| Compound | Space group | Functional | Remark | Enthalpy of formation [eV per atom] |
|---|---|---|---|---|
| Au1 Ca1 Cu1 Ge2 | I4̄m2, No. 119 | DFT-HSE06 | doubtful: it includes the strain energy of another functional's geometry | -0.4 |
| Au1 In1 Sn1 | P4₂/mmc, No. 131 | DFT (LDA) | - | -0.2 |
| In3 Sn2 | P3̄m1, No. 164 | SOGGA11 | - | 0.0 |
| Ba1 In2 | P6/mmm, No. 191 | DFT-r2SCAN | - | -0.6 |